Computed values

| formula | system | theory | remark | atomic spin population (Voronoi partitioning) [electrons] | s-projected spin magnetization within the atom's PAW sphere [electrons] | d-orbital spin population in the atom's PAW sphere [electrons] |
|---|---|---|---|---|---|---|
| ferroelectric orthorhombic HfO2 | nitrogen-nitrogen pair (N_O–N_O), charge -1, spin 1/2, on the O site with 3 Hf at a mean 2.10 Å and the O site with 4 Hf at a mean 2.18 Å, about C1 symmetry, nucleus: Hf with 6 O at 2.04 to 2.27 Å and 1 N at 2.17 Å, 2.17 Å from the atom with the most spin | HSE06 | this charge is never the stable one; the electron may be partly the host's own | -0.006 | -0.001 | -0.007 |